First-principles data

4H-SiC [P63mc], +2.4% uniaxial strain along [1-100], other dimensions held by GW (G₀W₀@PBE) -> theoretical energy band gap 2.94 eV; vs experiment: unstrained SiC (4H, P63mc): band gap 3.3 eV (indirect)